Simulation summary

| Compound | Symmetry | Theory | Remark | Energy relative to the composition-weighted average of Ta2NbAsO10 and Sb2NbAsO10 in their Amm2 forms [meV per atom] |
|---|---|---|---|---|
| TaSbNbAsO10 | Amm2, No. 38 | PBE0 | doubtful: it includes the strain energy of another functional's geometry | -1.676 |